Computed values

1. vacancy of Mo beside an adatom of H in free-standing monolayer 2H-MoSe2: HSE06 (remark: such values missed their lab check) ε(-/2-) − E_v 2.03 eV, E_c − ε(-/2-) -0.05 eV, ε(-1/-2) − E_vac -3.70 eV
2. wurtzite zinc oxide [P6_3mc], Bi_Zn defect, ground-state structure at each charge state q: HSEsol (remark: not checked against measurements) ε(2+/+) − E_v 0.31 eV, linear pressure coefficient of ε(+2/+1) − E_VBM -14 meV/GPa, ∂(E_CBM − ε(+2/+1))/∂P 29 meV/GPa
3. free-standing 1T-HfS2 monolayer with an Hf interstitial inside the layer: dielectric-dependent range-separated hybrid r2SCAN (remark: the same atoms are lower as another defect; such values missed their lab check) ε(+/0) − E_v 2.26 eV, E_c − ε(+/0) 0.79 eV, ε(+1/0) − E_vac -5.23 eV
4. alpha-silicon nitride, As_i defect: G0W0@r2SCAN + r2SCAN relaxation energies (remark: a lower state may be missing; an unsure finite-size correction; the host's gap may be too narrow; not converged with the cell's size; not checked against measurements) ε(3+/2+) − E_v 1.00 eV
5. hexagonal gallium nitride, Na_Ga defect, spin state with total moment 3 μB for defect charge +1 and 2 μB for defect charge 0: DD-r2SCAN (remark: the spin is unsure) ε(+/0) − E_v 0.72 eV, E_c − ε(+/0) 2.97 eV
6. alpha-calcium fluoride, In_Ca defect: HSE06 (remark: the host's gap may be too narrow; this method missed its lab check) ε(+/-) − E_v 6.13 eV, E_c − ε(+/-) 3.31 eV
7. 4H-SiC [P63mc], Ti on Si's site, on the quasi-cubic site of Si, net spin 0 μB at charge 0 and 1 μB at charge -1: r²SCAN (remark: one charge would lose its carrier to a band; this method missed its lab check) ε(0/-) − E_v 2.73 eV, E_c − ε(0/-) -0.13 eV [experimental value: SiC (4H, P63mc): defect level below the conduction band = 0.16 eV (single crystal, for Ti, ionized acceptor, cubic site), defect level below the conduction band = 0.117 eV (single crystal, for Ti, ionized acceptor, hexagonal site)]
8. wurtzite aluminum nitride [P6_3mc], N_Al defect, net magnetization 1 μB (q = -3), 0 μB (q = -4), metastable geometry for q = -3: DD-r2SCAN (remark: an unsure charge correction) ε(3-/4-) − E_v 5.66 eV, E_c − ε(3-/4-) 0.98 eV
9. monoclinic hafnium oxide, Si_O defect, 4e Wyckoff site with mixed coordination by hafnium (3) and oxygen (1), ⟨d⟩ = 2.19 Å over all neighbours: r2SCAN with HSE06 band edges (remark: a charge may not be stable; the host's gap may be too narrow; the carriers probably lie mostly on the host's atoms) ε(2-/3-) − E_v 5.32 eV, E_c − ε(2-/3-) 0.36 eV, ε(3-/4-) − E_v 5.46 eV, E_c − ε(3-/4-) 0.22 eV
10. Al7GaN8 [Cm], Si_Ga defect, alloy with ordered site occupancies: DD-RSH-CAM + a hydrogenic model with r2SCAN's band mass (remark: this method missed its lab check) ε(+/0) − E_v 5.93 eV, E_c − ε(+/0) 0.06 eV
11. hexagonal cadmium selenide, Br_Se defect: r2SCAN+rVV10 with HSE06 band edges + a hydrogenic model with r2SCAN's band mass (remark: spin-orbit coupling matters here, and is left out; this method missed its lab check) ε(+/0) − E_v 1.57 eV, E_c − ε(+/0) 0.02 eV
12. Ge4Se3S [P-1], F_S defect, alloy with ordered site occupancies: HSE06 (remark: this method missed its lab check) ε(+/-) − E_v 1.02 eV, E_c − ε(+/-) 0.46 eV
13. monoclinic zirconia, C_O–V_O center, ground-state structure at each charge state q: DD-r2SCAN (remark: not checked against measurements) ε(0/-) − E_v 4.75 eV, linear pressure coefficient of ε(0/-1) − E_VBM 7 meV/GPa, ∂(E_CBM − ε(0/-1))/∂P -5 meV/GPa
14. zinc blende SiGe, W_i defect, chemically ordered alloy, most stable configuration at every charge state: r²SCAN (remark: not checked against measurements) ε(+/0) − E_v 0.10 eV, linear pressure coefficient of ε(+1/0) − E_VBM -15 meV/GPa, ∂(E_CBM − ε(+1/0))/∂P -3 meV/GPa
15. alpha-arsenic telluride [C2/m], W_As defect, Wyckoff letter i, multiplicity 4, bonded to 6 Te, mean bond length 2.87 Å: r2SCAN+rVV10 with HSE06 band edges (remark: spin-orbit coupling matters here, and is left out; less sure for a partly filled d or f shell; a charge may not be stable; this method missed its lab check) ε(3+/2+) − E_v 0.17 eV, E_c − ε(3+/2+) 0.59 eV, ε(2+/+) − E_v 0.18 eV, E_c − ε(2+/+) 0.58 eV
16. O at an interstitial site in a-In2O3, site where the 0 charge state forms a peroxide anion, one O coordinated to three In at 2.22, 2.28 and 2.34 Å, the other to two In at 2.15 and 2.51 Å: HSE06 (remark: a learned potential made the glass; not checked against measurements, and a related check on crystals missed; one site in one model) ε(0/2-) − E_v 1.58 eV